Within r2SCAN, Mo2YLaSi2C (Cm) is found to have a lightness in the CIE L*a*b* color space of 76, an a* value of -2, a b* value of 3 and a C* value in CIELAB color space of 4.
Ga3Ag6Ba2 (P-62m) was studied in r2SCAN, where its lightness in the CIE L*a*b* color space equals 85, its a* value equals -2, its b* value equals 5 and its C* value in CIELAB color space equals 6.